When orthorhombic CdHg2ZnTe4 in Pmm2 (-1.2% uniaxial strain along [001]) is calculated with r2SCAN, the energy relative to the unstrained cell is 0.417 meV/atom and the uniaxial stress, positive in tension is -0.314 GPa.